Computed values

Ca₂PbS₃ (Immm) / r2SCAN / V/N: 24.4 Å3/atom